DFT results

PBEsol on HSE06 geometries run on m-HfO₂(001) on a-SiO₂, interstitial H (charge -1; 0.4 Å into the monoclinic HfO2 from the interface; nearest its centre are H at 0.0 Å, Hf at 1.9 Å and Hf at 2.0 Å) in a stack (remark: atoms' shifts narrowly missed their lab check; one small model of the interface) finished: initial-state Hf 4f BE with the defect minus that without it, for one atom 1.9 Å from the defect center = -0.60 eV, initial-state Hf 4f BE with the defect minus that without it, for one atom 2.0 Å from the defect center = -0.46 eV, defect-induced O 1s XPS binding energy shift in the initial-state approximation for the one atom of the lower-valued of 2 types located 2.3 Å from the center of the defect = -0.73 eV, initial-state O 1s core-level shift (CLS) in binding energy due to the defect for a single atom at 2.3 Å from its centre (higher in value of 2 inequivalent sites there) = -0.32 eV, initial-state O 1s BE with the defect minus that without it, for one atom 2.4 Å from the defect center = -0.64 eV, defect-induced O 1s XPS binding energy shift in the initial-state approximation for the one atom of the lower-valued of 2 types located 2.5 Å from the center of the defect = -0.57 eV